Simulation summary

Within PET-MAD-S 1.6 (machine-learned potential), monoclinic MgAg$_2$SiS$_2$Se$_2$ (C2) is found to have an E$_{form}$ of -0.7 eV atom⁻¹.
Within PBEsol, orthorhombic Pb$_3$SeTe$_2$ (Cmmm) is found to have a DOS near E$_F$ (about ±0.2 eV) of 0.569 states/eV per atom.
Within GAM, monoclinic Ba$_2$AlSnAs (P2$_1$/m) is found to have a computed band gap E$_g$ of 0.0 eV.
rhombohedral CoNi$_3$GeSi$_3$ (R3) was studied in LDA, where its computed band gap E$_g$ equals 0.0 eV.
NaLi2CrO4 (I-42m) was studied in MACE-MPA-0 (machine-learned potential), where its G$_H$ equals 20.66 GPa, its Young's modulus (Voigt–Reuss–Hill average) equals 54.50 GPa, its stiffness matrix element C11 equals 106.5 GPa, its stiffness matrix element C12 equals 40.68 GPa, its stiffness matrix element C13 equals 47.23 GPa and its stiffness matrix element C33 equals 42.76 GPa.
Al6P2AsSb3 (P3m1) was studied in HSE06, where its computed lowest direct bandgap equals 0.888 eV and its hole effective mass (harmonic mean over directions) equals 0.289 m_0.
rhombohedral Rh$_2$Li$_3$ (R$\bar{3}$m) (at a pressure of 4 GPa) was studied in WC, where its DOS near E$_F$ (about ±0.2 eV) equals 0.902 states/eV per atom.
Within HSE06@PBE, a 2D sheet of CdI$_2$ is found to have a computed band gap E$_g$ of 3.4 eV.
Within r2SCAN, rhombohedral BaCaAsBr (R$\bar{3}$m) is found to have a mass density of 3.935 g/cm³, an average nearest-neighbor distance ⟨d$_{NN}$⟩ of 3.095 angstrom, an a of 4.996 angstrom, a cell parameter along the c axis of 38.91 angstrom and an average distance from the As site to its 4 nearest neighbors of 3.000 angstrom.
rhombohedral AgLaSe$_2$ (R$\bar{3}$m) was studied in r2SCAN, where its mass density equals 6.438 g/cm³, its average nearest-neighbor distance ⟨d$_{NN}$⟩ equals 2.964 angstrom, its a equals 4.394 angstrom, its cell parameter along the c axis equals 18.73 angstrom and its average distance from the La site to its 6 nearest neighbors equals 3.008 angstrom.
rhombohedral Cd$_2$InSbO$_6$ (R3) (in the unit cell of Mg$_2$InSbO$_6$) was studied in SevenNet-0+D3(BJ) (machine-learned potential), where its G$_H$ equals 47.19 GPa, its Young's modulus (Voigt–Reuss–Hill average) equals 133.1 GPa, its stiffness matrix element C11 equals 365.1 GPa, its stiffness matrix element C12 equals 278.2 GPa, its stiffness matrix element C13 equals 214.4 GPa and its stiffness matrix element C33 equals 235.3 GPa.
Cs4CrS4 (I-42m) was studied in HSE06, where its net magnetic moment μ equals 0.2 μB/atom.
orthorhombic LiTaSe$_3$ (Pnma) was studied in HSE06, where its computed band gap E$_g$ equals 0.6 eV.
Within GLLB-SC, rhombohedral COSe (R3m) (under biaxial strain of +3% in the (10$\bar{1}$0) plane) (remark: doubtful) is found to have a CBM effective mass of 3.44 m_0.
Within optB86b-vdW, trigonal Ti$_8$Al$_4$CN$_3$ (P$\bar{3}$m1) (uniaxially strained by -1% along [1$\bar{1}$00]) is found to have a DOS near E$_F$ (about ±0.4 eV) of 0.444 states/eV per atom.
Within LAK, tetragonal Sc$_5$RhAu$_4$ (P4/mmm) is found to have a DOS near E$_F$ (about ±0.2 eV) of 0.584 states/eV per atom.